optB88-vdW//r2SCAN+rVV10 run on amorphous SiO2 with 4.1 OH per nm², reaction O-H* + MoCl5 → O-MoCl4* + HCl at a full inhibitor layer of (3-aminopropyl)triethoxysilane (bound by APTES + H* → SiC7H18NO2* + C2H6O; 1.4 per nm²), 1.45 nm² cell (remark: not checked against measurements; an unconfirmed saddle; one patch of a glass that a learned potential made; the slab has a lower form) finished: saddle-point energy relative to the isolated reactants = 0.05 eV, reaction barrier from the adsorbed state = 0.92 eV, E_TS(inhibited) − E_TS(uninhibited), each at its best site = 0.67 eV